Calculated properties

* InGeO3 (P-31m), O vacancy: r2SCAN with HSE06 band edges transition level above valence band (+2/+1) 1.08 eV, transition level below conduction band (+2/+1) 1.65 eV, transition level above valence band (+1/0) 1.24 eV, transition level below conduction band (+1/0) 1.50 eV
* quartz (SiO2) (P3221), C_Si–Na_i: PBE0 (remark: C_Si–Na_i can rearrange into a lower defect) transition level above valence band (+2/+1) 0.49 eV, transition level above valence band (+1/0) 6.16 eV
* SrMoO4 (P21/c), La on Sr's site: r2SCAN with HSE06 band edges (remark: further charges may be stable) transition level above valence band (+1/0) 4.81 eV, transition level below conduction band (+1/0) 0.93 eV
* cubic ZnO2, F_O center: r2SCAN with HSE06 band edges (remark: further charges may be stable) transition level above valence band (0/-1) 1.21 eV, transition level below conduction band (0/-1) 3.26 eV